Crystal & Space group & Functional & Remark & Result & lab value \\
\hline
RbMn2AlO6 & P-31m, no. 162 & HSE06 & - & theoretical minimum direct band gap 4.23 eV & - \\
RbMnF4 & P-1, no. 2 & r2SCAN+U+rVV10 & the magnetic order is undecided & maximum on-site magnetic moment 3.24 μ_B; saturation magnetic polarisation J_s 0.54 T; energy of the lowest non-ferromagnetic order relative to the ferromagnetic state 0.0 meV per magnetic atom & RbMnF4 (phase not stated): ordered moment 2.97 μB (for Mn, 1.5 K, neutron powder diffraction) \\
anti-K2NiF4-type Sr4Sb2O & - & r2SCAN+rVV10 & - & magnetic moment 0.00 μB per atom & - \\
Ba2MgBr6 & Fm-3m, no. 225 & PBE & - & volumetric mass density 4.59 g/cm³; decomposition energy ΔE_d (compound minus competing phases) 121 meV per atom; cohesive energy of the solid 3.40 eV per atom & - \\
LiMgIrSb & F-43m & r²SCAN & - & cell volume per atom 16.1 Å³/atom & - \\
BaCuSn3 & I4mm & PBE & - & cell volume per atom 27.6 Å³/atom & - \\
kalsilite (KAlSiO4) & P63 & r2SCAN0 & - & theoretical band gap 7.46 eV & - \\
ilmenite-type lithium metaniobate & R-3, no. 148 & r²SCAN & - & modulus of rigidity 40.7 GPa; E 106 GPa & LiNbO3 (R3c): shear modulus 68 GPa, Young's modulus 170 GPa \\